{"compound": "amorphous InGaZnO4 (cooled at 270 K/ps)", "system": "O atom (bonded to 1 In, 1 Ga and 2 Zn at 1.95 to 2.23 Å), defect-free, quenched sample 4", "method": "r²SCAN", "remark": "such values missed their lab check; a learned potential made the glass", "¹⁷O NMR quadrupolar coupling parameter C_Q [MHz]": 2.58, "asymmetry ηQ of the quadrupole coupling tensor": 0.12}